We ran r2SCAN on a Ga atom (bonded to 4 O; 3.00 Å from the defect) at an O vacancy holding two H (charge 0; as two H on metals; the missing O was bonded to 1 In and 2 Ga; nearest metals Ga at 1.8 Å, In at 2.1 Å, Ga at 2.9 Å, Ga at 3.0 Å and Ga at 3.3 Å) in amorphous In-Ga mixed oxide with a molar In-to-Ga ratio of 1:1 (remark: such values missed their lab check; a learned potential made the glass; includes a lasting rearrangement of the glass; the sign means little, as η is near 1) and found that its ⁷¹Ga quadrupole coupling C_Q (eQV_zz/h) is 10.1 MHz and its asymmetry parameter η of the electric field gradient tensor is 0.93.
When a Ga atom (bonded to 4 O; 3.01 Å from the defect) at interstitial H (charge -1; as a hydroxyl; nearest metals Zn at 2.5 Å, Ga at 2.6 Å, In at 2.7 Å, Zn at 2.8 Å and Ga at 3.0 Å) in a-InGaZnO4 at a low density of 5.53 g/cm³ is calculated with r2SCAN (remark: such values missed their lab check; a learned potential made the glass; the structure isn't a minimum in HSE06; metals trap two of the electrons, and in HSE06 such forms are almost never as stable as charge +1; includes a lasting rearrangement of the glass; the sign means little, as η is near 1), the ⁷¹Ga quadrupole coupling C_Q (eQV_zz/h) is -15.8 MHz and the asymmetry parameter η of the electric field gradient tensor is 0.99.
When a Ga atom (bonded to 4 O at 1.82 to 1.87 Å) (the lower in coupling of 2 such) in amorphous In-Ga oxide (In:Ga = 1:5) (defect-free, quenched sample 2) is calculated with HSE06 on r2SCAN geometries (remark: such values missed their lab check; a learned potential made the glass), the ⁷¹Ga quadrupole coupling C_Q (eQV_zz/h) is 12.9 MHz.
We ran r2SCAN on a Ga atom (neighbours O at 1.85, 1.85 and 1.92 Å; H at 1.54 Å; nearest metal Ga at 2.97 Å; 1.54 Å from the defect) at interstitial H (charge -1; as H on metal; nearest metals Ga at 1.5 Å, Ga at 2.7 Å, Ga at 2.9 Å, Ga at 3.1 Å and Ga at 3.4 Å) in amorphous Ga2O3 (remark: such values missed their lab check; a learned potential made the glass; usually not the lowest form at this charge) and found that its ⁷¹Ga quadrupole coupling C_Q (eQV_zz/h) is -30.0 MHz and its asymmetry parameter η of the electric field gradient tensor is 0.65.
We ran LAK on r2SCAN geometries on a Ga atom (bonded to 4 O; 2.85 Å from the defect) at interstitial H (charge -1; as a hydroxyl; nearest metals Ga at 2.4 Å, Ga at 2.5 Å, Zn at 2.5 Å, Ga at 2.7 Å and Ga at 2.9 Å) in amorphous Ga-Zn mixed oxide with a molar Ga-to-Zn ratio of 1:1 (remark: such values missed their lab check; a learned potential made the glass; metals trap two of the electrons, and in HSE06 such forms are almost never as stable as charge +1; includes a lasting rearrangement of the glass) and found that its ⁷¹Ga quadrupole coupling C_Q (eQV_zz/h) is 15.7 MHz.
When a Ga atom (bonded to 5 O; 3.74 Å from the defect) at interstitial H (charge -1; as H on metal; nearest metals Zn at 1.5 Å, In at 2.0 Å, In at 3.3 Å, Zn at 3.6 Å and In at 3.7 Å) in amorphous multicomponent oxide with In, Ga and Zn cations in a mole ratio of 1:1:2 is calculated with LAK on r2SCAN geometries (remark: such values missed their lab check; a learned potential made the glass; usually not the lowest form at this charge; includes a lasting rearrangement of the glass), the ⁷¹Ga quadrupole coupling C_Q (eQV_zz/h) is -21.0 MHz.
We ran LAK on r2SCAN geometries on a Ga atom (bonded to 5 O; 4.00 Å from the defect) at an O vacancy holding one H (charge -1; as H on metal; the missing O was bonded to 3 Ga; nearest metals Ga at 1.4 Å, Zn at 2.0 Å, Ga at 2.3 Å, Zn at 3.0 Å and Ga at 3.2 Å) in amorphous multicomponent oxide with In, Ga and Zn cations in a mole ratio of 1:2:1 (remark: such values missed their lab check; a learned potential made the glass; metals trap two of the electrons, and in HSE06 such forms are almost never as stable as charge +1) and found that its ⁷¹Ga quadrupole coupling C_Q (eQV_zz/h) is -27.0 MHz.
We ran r2SCAN on a Ga atom (bonded to 4 O; 2.46 Å from the defect) at an O vacancy holding two H (charge +2; as one H on metal and a hydroxyl; the missing O was bonded to 3 Ga; nearest metals Ga at 1.6 Å, Ga at 2.0 Å, Ga at 2.7 Å, Ga at 3.4 Å and Ga at 3.4 Å) in amorphous Ga-Zn mixed oxide with a molar Ga-to-Zn ratio of 2:1 (remark: such values missed their lab check; a learned potential made the glass; includes a lasting rearrangement of the glass) and found that its ⁷¹Ga quadrupole coupling C_Q (eQV_zz/h) is 20.6 MHz and its asymmetry parameter η of the electric field gradient tensor is 0.88.
When a Ga atom (bonded to 4 O; 3.49 Å from the defect) at interstitial H (charge +1; as a hydroxyl; nearest metals Ga at 2.3 Å, Ga at 2.5 Å, Ga at 2.6 Å, In at 2.7 Å and In at 3.5 Å) in amorphous In-Ga-Zn oxide (In:Ga:Zn = 2:2:1) is calculated with r2SCAN (remark: such values missed their lab check; a learned potential made the glass; includes a lasting rearrangement of the glass), the ⁷¹Ga quadrupole coupling C_Q (eQV_zz/h) is 19.6 MHz and the asymmetry parameter η of the electric field gradient tensor is 0.88.
When a Ga atom (bonded to 4 O; 3.16 Å from the defect) at interstitial H (charge +1; as a hydroxyl; nearest metals In at 2.7 Å, Ga at 2.7 Å, In at 2.8 Å, In at 2.8 Å and Ga at 3.2 Å) in amorphous multicomponent oxide with In, Ga and Zn cations in a mole ratio of 4:2:3 is calculated with LAK on r2SCAN geometries (remark: such values missed their lab check; a learned potential made the glass), the ⁷¹Ga quadrupole coupling C_Q (eQV_zz/h) is 15.5 MHz.
When a Ga atom (bonded to 5 O; 3.39 Å from the defect) (the lower in coupling of 2 such) at interstitial H (charge +1; as a hydroxyl; nearest metals Ga at 2.5 Å, Zn at 2.7 Å, In at 2.8 Å, Ga at 3.4 Å and Ga at 3.4 Å) in amorphous In-Ga-Zn oxide (In:Ga:Zn = 1:3:2) is calculated with HSE06 on r2SCAN geometries (remark: such values missed their lab check; a learned potential made the glass), the ⁷¹Ga quadrupole coupling C_Q (eQV_zz/h) is -19.6 MHz.
We ran HSE06 on r2SCAN geometries on a Ga atom (bonded to 4 O; 3.20 Å from the defect) at interstitial H (charge +1; as a hydroxyl; nearest metals In at 2.6 Å, In at 2.6 Å, In at 3.0 Å, In at 3.1 Å and In at 3.2 Å) in amorphous In-Ga-Zn oxide (In:Ga:Zn = 10:1:1) (remark: such values missed their lab check; a learned potential made the glass; includes a lasting rearrangement of the glass; the sign means little, as η is near 1) and found that its ⁷¹Ga quadrupole coupling C_Q (eQV_zz/h) is -15.9 MHz.
When a Ga atom (bonded to 4 O; 3.68 Å from the defect) at an O vacancy (charge +2; the missing O was bonded to 3 In; nearest metals In at 2.5 Å, In at 2.5 Å, In at 2.5 Å, In at 3.3 Å and Zn at 3.4 Å) in amorphous multicomponent oxide with In, Ga and Zn cations in a mole ratio of 2:1:2 is calculated with LAK on r2SCAN geometries (remark: such values missed their lab check; a learned potential made the glass; includes a lasting rearrangement of the glass), the ⁷¹Ga quadrupole coupling C_Q (eQV_zz/h) is -17.5 MHz.
When a Ga atom (bonded to 4 O at 1.80 to 1.89 Å) in amorphous Ga-Zn mixed oxide with a molar Ga-to-Zn ratio of 5:1 (no defects, quench #1) is calculated with HSE06 on r2SCAN geometries (remark: such values missed their lab check; a learned potential made the glass), the ⁷¹Ga quadrupole coupling C_Q (eQV_zz/h) is 9.5 MHz.
We ran r2SCAN on a Ga atom (bonded to 4 O; 2.35 Å from the defect) at interstitial H (charge +1; as a hydroxyl; nearest metals Ga at 2.3 Å, In at 2.4 Å, Ga at 2.5 Å, Ga at 2.8 Å and In at 3.0 Å) in amorphous multicomponent oxide with In, Ga and Zn cations in a mole ratio of 2:1:1 (remark: such values missed their lab check; a learned potential made the glass) and found that its ⁷¹Ga quadrupole coupling C_Q (eQV_zz/h) is -14.9 MHz and its asymmetry parameter η of the electric field gradient tensor is 0.60.
When a Ga atom (bonded to 5 O at 1.84 to 2.20 Å) in amorphous multicomponent oxide with In, Ga and Zn cations in a mole ratio of 3:1:1 (no defects, quench #2) is calculated with HSE06 on r2SCAN geometries (remark: such values missed their lab check; a learned potential made the glass), the ⁷¹Ga quadrupole coupling C_Q (eQV_zz/h) is 13.7 MHz.